[r2SCAN] Ti at the Σ11 (332)[1-10] symmetric tilt grain boundary in fcc Cu, substituting for Cu 1.1 Å from the boundary plane, one solute atom per 1.20 nm² (remark: this method missed its lab check): segregation energy from a substitutional site in bulk Cu (negative if bound) = -0.19 eV